At the r2SCAN+rVV10 level, BiSn2Hg3K5 (Cmc2_1) shows an enthalpy of formation of -0.31 eV per atom.